[r²SCAN+rVV10] polar orthorhombic (Pca21) HfO2 with Y on 6.25% of the cation sites and F on 3.12% of the anion sites, stress-free, one quasi-random Hf30Y2O62F2 cell, uniform polarization reversal with the polar and spacer layers swapping roles (remark: another path to the same state is lower): volume per cation site at the transition state = 35.53 Å^3, calculated band gap Eg (at the transition state) = 5.40 eV
[r²SCAN+rVV10] Ce-substituted Pca2₁ HfO2, 6.25% of cation sites, (111) film, εxx = εyy = +3%, single SQS cell (Hf30Ce2O64): unit-cell volume per cation site = 34.81 Å^3, mean displacement of the anions along the polar axis from the cubic fluorite positions = 0.242 Å, half the trace of the in-plane stress tensor (tensile positive) = 9.3 GPa
[r²SCAN+rVV10] antipolar orthorhombic (Pbca) Hf0.5Zr0.5O2 with Ce on 6.25% of the cation sites, clamped to the polar phase's (111) plane at 0% biaxial strain, in its own lowest orientation, one quasi-random Hf15Zr15Ce2O64 cell: unit-cell volume per cation site = 33.82 Å^3, half the trace of the in-plane stress tensor (tensile positive) = 0.7 GPa
[r²SCAN+rVV10] Pca2₁ HfO2 with Y on 6.25% and Nb on 6.25% of the cation sites, zero stress, one Hf28Y2Nb2O64 SQS supercell, coherent switching, oxygen moving across the cation planes, Pbcm pathway: volume per cation site at the transition state = 32.54 Å^3, calculated band gap Eg (at the transition state) = 3.72 eV